DFT results

| Compound | Case | Method | Remark | Result |
|---|---|---|---|---|
| amorphous SiO₂ with 4.1 OH/nm² | reaction O-H* + HfI4 → O-HfI3* + HI, A = 1.45 nm², P = 10 Pa | transition-state theory on HSE06-D3(BJ)//r2SCAN+rVV10 | r2SCAN+rVV10 missed its lab check on sticking probabilities; one patch of a glass that a learned potential made; the adsorbed and transition states count from slightly different forms of the surface; the slab has a lower form | log10 of the net rate per site in s⁻¹, ignoring competing reactions (150 °C) 4.0; log10 of the net rate per site in s⁻¹, ignoring competing reactions (250 °C) 3.9; log10 of the net rate per site in s⁻¹, ignoring competing reactions (350 °C) 3.9; log10 of the net rate per site in s⁻¹, ignoring competing reactions (450 °C) 3.9 |
| non-crystalline InGaZnO₄ | H atom (neighbours Zn at 1.79 Å (which has 4 O), In at 1.97 Å (4 O); nearest O at 2.63 and 2.71 Å) at interstitial H (charge -1; as H on metal; nearest metals Zn at 1.8 Å, In at 2.0 Å, Ga at 2.8 Å, Ga at 3.1 Å and In at 3.2 Å) | LAK on r2SCAN geometries | such values missed their lab check, which had only other elements; a learned potential made the glass; usually not the lowest form at this charge | quadrupole coupling C_Q of ²H 0.055 MHz; field-gradient asymmetry η 0.12 |